DFT (r2SCAN) gives SnNbPb₂O₆ (P4mm) an electronic density of states near the Fermi level (within about 0.2 eV) of 0.161 states/eV per atom.
DFT (r2SCAN) predicts that indium metal (I4/mmm) (at 2 GPa) has an electronic density of states near the Fermi level (within about 0.2 eV) of 0.413 states/eV per atom and an average electron speed at the Fermi level of 15.98 10⁵ m/s.
revTPSS gives SnGe₂Si₅ (P3m1) (-1.6% biaxial strain in the (0001) plane) an electronic density of states near the Fermi level (within about 0.2 eV) of 0.147 states/eV per atom, a strain-induced change in total energy of 10.89 meV atom⁻¹ and a ⟨σ∥⟩ (tension positive) of -3.033 GPa.
Measurements on unstrained MnAs (NiAs type, P63/mmc) find an ordered moment of 3.4 μB (for Mn). optB88-vdW predicts that MnAs (P63/mmc) (on the lattice of MnSb) has an electronic density of states near the Fermi level (within about 0.2 eV) of 0.520 states/eV per atom, an average electron speed at the Fermi level of 4.938 10⁵ m/s, a spin polarization near EF of 13.66 % and a maximum spin magnetic moment on a single atom of 3.528 Bohr magnetons.